Computed values

| compound | symmetry | case | functional | remark | result |
|---|---|---|---|---|---|
| ErIrPb | P-62m | - | r²SCAN | - | ρ 14.61 g/cm^3; E_hull (compound itself excluded from the hull) 31 meV/atom; total DOS at the Fermi energy 0.53 per eV per atom |
| Cu3Pb (001) | Pmmn, no. 59 | - | r²SCAN | - | fluorine adsorption energy calculated with the r²SCAN functional 0.008 eV |
| tetragonal Mn2B (103) | I4/mcm, no. 140 | - | r²SCAN | - | γ_surf 2.75 J m-2 |
| monoclinic CaC2-III (111) | - | - | r2SCAN+rVV10 | - | γ_surf 0.59 J m-2 |
| AlGeTe | R-3m, no. 166 | neutral vacant Te site, at the Te-rich extreme | r²SCAN | - | defect formation energy 3.19 eV |
| Hf4N5 | I4/m, no. 87 | - | LDA | - | net magnetization 0.00 μB/atom |
| SmCuS2 | P21/c, no. 14 | neutral vacant Cu site | r²SCAN | 4f moments left out | ΔM_tot per vacancy 0.00 μ_B |
| BaRu6O12 | P4/n | - | r²SCAN | - | net magnetization 0.00 μB/atom |